DFT results

DFT (PBEsol) run on YScPt4Al2 [P-6m2] finished: bulk modulus = 152 GPa
DFT (PBEsol) run on TiNbRu6 [P4/mmm] finished: bulk modulus = 286 GPa
DFT (PBEsol) run on ordered Mg₀.₂₅Cd₀.₂₅Hg₀.₅Se [I4̄2m] finished: bulk modulus = 50 GPa
DFT (PBEsol) run on SrPb₂Bi [P4/mmm] finished: bulk modulus = 43 GPa
SevenNet-0 (machine-learned potential) run on SrRh₂B₂N [I4/mmm] finished: bulk modulus = 190 GPa
DFT (PBEsol) run on LiIn₃P₂Se₂ [P4̄m2] finished: bulk modulus = 46 GPa
HSE06 hybrid DFT run on AgAu4Sn [F-43m] finished: bulk modulus = 105 GPa
r2SCAN meta-GGA run on Sr2Mg3CdIn2Sn2 [C2] finished: bulk modulus = 43 GPa
MACE-MPA-0 (machine-learned potential) run on Na₃Au₂Br [P4/mmm] finished: bulk modulus = 23 GPa
DFT (PBEsol) run on Zr₂TiMo₃N₆ [P312] finished: bulk modulus = 314 GPa
PET-MAD-S 1.6 (machine-learned potential) run on Ba₂PbS₃ [P3̄m1] finished: bulk modulus = 45 GPa
DFT (PBEsol) run on Cd4Hg2S3Te3 [Cm] finished: bulk modulus = 48 GPa
vdW-DF-cx run on CaZn₂In [P4/mmm] finished: bulk modulus = 51 GPa
SevenNet-0 (machine-learned potential) run on La₂AsSe [P4/mmm] finished: bulk modulus = 69 GPa
PET-MAD-S 1.6 (machine-learned potential) run on YScN₂ [R3m] finished: bulk modulus = 164 GPa
DFT (PBEsol) run on Al7P2As5 [R3m] finished: bulk modulus = 76 GPa